Calculated properties

- elementary step HCOOH* → CHOH* + O* on CH2CHCHCH2-covered Ru(0001) with 2.0 preadsorbed CH2CHCHCH2 per nm², A = 1.02 nm²: RPBE//rev-vdW-DF2 reaction barrier measured from the adsorbed reactant 1.00 eV, transition-state energy relative to that on the clean surface, both referenced to the gas phase 0.23 eV